Calculated properties

Task: estimate the DFT-r2SCAN result for LiSbS2 (space group #15).
Answer: hole Frohlich coupling 1.03, hole polaron binding 31 meV, hole polaron mass 0.29 m_e and mean longitudinal polar phonon 29 meV